| compound | symmetry | case | method | substitutional energy [eV] |
|---|---|---|---|---|
| PdTeSe | P3m1 | C_Se center, 1/9 substitution | PET-MAD-S 1.6 (machine-learned potential) | 4.7 |